PbF4 (space group I41/a) by r²SCAN → ΔE_f -2.05 eV/atom; vs measured: PbF4 (I4/mmm): formation enthalpy -225.1 kcal/mol (single crystal, 298 K)